First-principles data

compound; space group; case; functional; remark; result; experiment
ReSeTe; -; Sb-on-Se substitution (Sb_Se) (site 1 of 2) in a sheet, 1/12 substitution; DFT-PBEsol; -; WF 4.76 eV; -
In8PAs6Sb; #42; Al-on-In substitution (Al_In) (next to 2 As, 1 P and 1 Sb), 1/16 substitution; hybrid DFT (HSE06); doubtful: it includes the strain energy of another functional's geometry; ΔE_sub -0.43 eV; -
Z-phase NbCrN(101); -; 5.5 Å slab; DFT (r2SCAN); -; DOS within ~0.2 eV of EF 0.611 states/eV per atom; -
IrCoPtAl; #99; -; PET-OMat-S (machine-learned potential); -; lowest q = 0 optical phonon frequency ν_opt (minus sign if imaginary) 76.15 cm^-1; -
silica; #182; Re-on-Si substitution (Re_Si), dopant: Re, 25%; hybrid DFT (HSE06); -; "calculated largest spacing between adjacent energy levels near the Fermi level 2.984 eV; net μ_spin per cell 1 Bohr magnetons"; undoped SiO2 (phase not stated): band gap 9.0 eV (300 K)
Cr4N; Fdd2; -; GAM; doubtful: it includes the strain energy of another functional's geometry; E_f 0.28 eV/atom; -
Sc2Pd3Sn2; #160; neutral Pd vacancy (V_Pd) (14-fold site), 28-site supercell, all Δμ = 0 relative to the elemental phases; SOGGA; doubtful: it includes the strain energy of another functional's geometry; energy of formation 1.21 eV; -
CZTS; #121; O-on-S substitution (O_S), 1/16 substitution; r2SCAN+rVV10; -; ΔE_sub -0.43 eV; -
Mg2RhAl3; #194; -; vdW-DF-cx; doubtful: it includes the strain energy of another functional's geometry; E_f -0.41 eV/atom; -
PtPd2Te6; #148; -; DFT (r2SCAN); -; DOS within ~0.2 eV of EF 0.463 states/eV per atom; -
RhTe6I3; R-3c; Ru substituting for Rh, 1 in 4; r2SCAN+rVV10; -; "calculated largest spacing between adjacent energy levels near the Fermi level 0.976 eV; calculated gap between the highest occupied and lowest unoccupied levels 0.000 eV"; -
Ba5Ga2Bi5; C2/m; -; PET-OMAD-S (machine-learned potential); -; E_f -0.74 eV/atom; -
CaRh2GaSi(100); #129; 6.2 Å slab; DFT (r2SCAN); -; "mean NN distance 2.501 Å; slab thickness d between the centres of the outermost atoms 4.329 Å; shortest interatomic distance d_min 2.311 Å"; -
Sc2RhZn; #123; -; DFT-PBEsol; -; E_f -0.68 eV/atom; -
aluminium sulfide; #109; neutral Al vacancy (V_Al), 40-site supercell, μ_S at the S-rich limit; DFT-PBEsol; -; energy of formation 1.91 eV; -
MgHfZrPd(110); #99; 13.8 Å slab; r2SCAN+SOC; -; DOS within ~0.2 eV of EF 0.756 states/eV per atom; -